Computed values

1. H6SeSBr2 (R3m), -0.5% isotropic strain within the (0001) plane: DFT (LDA) average electron effective mass 0.32 m₀
2. ordered Cs0.5Na0.5ZnP (P4mm): mTASK (remark: doubtful) average electron effective mass 0.25 m₀
3. PtZrS4 (P2/m): rVV10 average electron effective mass 0.43 m₀
4. GaAl2P2As (P3m1): hybrid DFT (HSE06) average electron effective mass 0.38 m₀
5. Ga2Sr3As4 (C2/c), -1.6% isotropic strain within the (100) plane: DFT (r2SCAN) average electron effective mass 0.33 m₀
6. Al4Ga2P3Sb3 (P-4m2), -1.2% isotropic strain within the (001) plane: DFT (r2SCAN) (remark: doubtful) average electron effective mass 0.19 m₀
7. B4P2AsSb (P3m1): DFT (r2SCAN) (remark: doubtful: the gap is so narrow that the bands may be inverted) average electron effective mass 0.36 m₀
8. Mg3MoN4 (Pmn21): DFT (r2SCAN) (remark: doubtful) average electron effective mass 2.22 m₀